DFT results

Calculations on an O atom (bonded to 3 Al at 1.76 to 1.81 Å; 3.2 Å from the defect's centre; 0.3 Å into the amorphous Al2O3 from the interface) at interstitial H (charge +1; 1.5 Å into the amorphous SiO2 from the interface) in a stack of amorphous Al2O3 on amorphous SiO2 with PBEsol ΔSCF on HSE06 geometries (remark: atoms' shifts narrowly missed their lab check; one small model of the interface; includes a wider rearrangement of the stack) yield an O 1s ΔBE, final-state part (with defect minus without, same atom) of 0.03 eV.